{"compound": "interstitial H in a TiN(111)/m-HfO2(001)/TiN(111) stack", "system": "2.8 Å inside the electrode from interface 1, 6.3×10¹³ per cm²", "method": "DFT (r2SCAN)", "remark": "one site in one model", "length of the H atom's shortest bond, to Ti [Å]": 1.730, "Bader charge of the H atom [e]": -0.40}